Calculated properties

| Compound | Space group | Case | Functional | Remark | Result |
|---|---|---|---|---|---|
| rhombohedral Ca3TaNb3N8 | R-3m, No. 166 | - | PET-MAD-S 1.6 (machine-learned potential) | - | E_form -1.36 eV/atom |
| Y5Ge3 | P63/mcm | Al substituting for Ge, 1 in 12 | HSEsol | - | DOS near EF (about ±0.4 eV) 0.414 states/eV per atom |
| monoclinic Rh2CoSe6 | C2/m, No. 12 | (110) face, 10.7 Å slab | HSE | - | theoretical VBM–CBM gap 0.00 eV |
| rhombohedral LaH2Cl | R-3m, No. 166 | sheet, thickness of 3 layers | HSE06+D3 | - | EA 3.40 eV |
| Ta3WIr4 | Pmmm | Ag substituting for Ir (next to 4 Ir and 8 Ta), 1 in 16 | r²SCAN | - | lattice parameter a 3.903 Å; unit-cell edge length b 3.997 Å; lattice parameter c 8.037 Å; ⟨dNN⟩ (dopant site, 12-fold coordination) 2.870 Å; per-atom volume change ΔV/V0 0.450 % |
| monoclinic Mg2HgSe3 | Cc, No. 9 | point defect Ag_{Hg}, 1 in every 6 substituted | PBEsol+D3 | doubtful: it includes the strain energy of another functional's geometry | substitution energy E_sub 1.37 eV |
| YNi2Cu4 | - | (101) film, approximately 8 Å thick, indexed in the unit cell of the ordered structure | HSE | - | theoretical VBM–CBM gap 0.00 eV |
| Be2H3BO5 | P1 | neutral H vacancy (site 1 of 3), 33-atom cell | HSE06+D3(BJ) | - | theoretical largest Eg near the Fermi energy 4.651 eV; theoretical HOMO-LUMO energy gap ΔEHL 2.571 eV; net magnetic moment of the simulation cell (spin only) 1 Bohr magnetons; maximum local spin moment 0.553 Bohr magnetons |
| D03-ordered triiron aluminide | - | point defect O_{i}^{0}, 32-atom host supercell, Al-rich regime | r²SCAN | - | energy of formation -1.45 eV |
| tetragonal Cd2SnSiAs4 | I-4, No. 82 | (100) face, 6.0 Å slab | PET-OMat-S (machine-learned potential) | - | E_surf 0.46 J m⁻² |
| cubic NbMnNiAl | F-43m, No. 216 | - | HSE12 | - | theoretical VBM–CBM gap 0.00 eV |
| tetragonal SrMnNiGe2 | I-4m2, No. 119 | (100) face, 6.2 Å slab | r²SCAN | - | magnetic moment per atom 0.75 Bohr magnetons per atom |
| PdCuSn | I4/mmm | - | PET-MAD-S 1.6 (machine-learned potential) | - | E_form -0.24 eV/atom |
| tetragonal Hf2CoNi | P4/mmm, No. 123 | point defect Ti_{Hf}, 1 in every 16 substituted | r²SCAN+SOC | doubtful: it includes the strain energy of another functional's geometry | substitution energy E_sub 0.15 eV |
| MgIr4Zn2Ga | P4/mmm | Ge substituting for Ga, 1 in 4 | GAM | doubtful: it includes the strain energy of another functional's geometry | substitution energy E_sub -0.23 eV |
| triclinic V2Se3 | P-1, No. 2 | (010) face, 13.2 Å slab | HSEsol | not the ground state; doubtful: this k-mesh is coarse for a metal | valence band maximum below the vacuum level 5.55 eV |
| orthorhombic Zr2TiGaC | Cmcm, No. 63 | - | r²SCAN | - | V/N 16.7 Å^3/atom |
| orthorhombic Ba3Ga2Si2 | Immm, No. 71 | point defect v_{Ga}^{0}, relative to the pure elements, supercell of 35 atoms | HSE | doubtful: it includes the strain energy of another functional's geometry | energy of formation 1.90 eV |
| LiH2N | - | point defect v_{H}^{0} in a sheet, 48-site supercell | TM | doubtful | theoretical largest Eg near the Fermi energy 0.986 eV |
| monoclinic TaWReS6 | Cm, No. 8 | sheet, 1 ML | optB88-vdW | - | valence band maximum below the vacuum level 5.85 eV |
| MgCdS2 | R3m | (11-20) surface, 8.1 Å film | HISS | - | theoretical VBM–CBM gap 3.76 eV |
| SrMgGa4 | - | (10-10) film, about 12 Å thick (on the ordered crystal's own axes), with In for the outermost Ga | GGA-PBEsol | doubtful | DOS near EF (about ±0.2 eV) 0.435 states/eV per atom |
| tetragonal CoPt9Sn2 | P4/mmm, No. 123 | - | r²SCAN | not the ground state | DOS near EF (about ±0.4 eV) 0.570 states/eV per atom; spin polarisation of the electronic states near the Fermi level -10.93 %; maximum local spin moment 2.465 Bohr magnetons |
| tetragonal CdHg3Te4 | P-4m2, No. 115 | point defect Ga_{Hg} (site 2 of 2), 1 in every 12 substituted | r²SCAN | - | lattice parameter a 4.652 Å; lattice parameter c 13.09 Å; ⟨dNN⟩ (dopant site, 4-fold coordination) 2.713 Å; per-atom volume change ΔV/V0 -0.142 % |
| tetragonal HfIrRh2 | P4/mmm, No. 123 | point defect O_{i}^{0}, 32-site supercell | DFT-LDA | - | DOS near EF (about ±0.4 eV) 0.747 states/eV per atom |
| tetragonal TiMn2Ga5 | I4/mmm, No. 139 | (100) face, 9.5 Å slab | HSE | doubtful: it includes the strain energy of another functional's geometry | E_surf 1.12 J m⁻² |
| orthorhombic Fe5Co6Ga | Immm, No. 71 | (001) face, 11.9 Å slab | GGA-PBEsol | - | workfunction 5.09 eV |
| Sr2ZnPAs | - | (100) film, ≈14-Å-thick layer with the outermost P substituted by N, indices in the ordered crystal's lattice basis | GGA-PBEsol | - | valence band maximum below the vacuum level 2.64 eV |
| β-W-type Nb3In | - | point defect Ir_{In}, 1 in every 8 substituted | optB88-vdW | - | DOS near EF (about ±0.4 eV) 1.192 states/eV per atom |
| Hf4Zr3Ti | Pmn21 | (110) surface, 10.6 Å film | r²SCAN+SOC | - | workfunction 3.58 eV |
| KNbO3 | R-3 | - | MS2 | - | theoretical VBM–CBM gap 4.17 eV |
| hexagonal BaMo3Se3 | P63/m, No. 176 | (0001) face, 11.2 Å slab | HISS | - | workfunction 3.06 eV |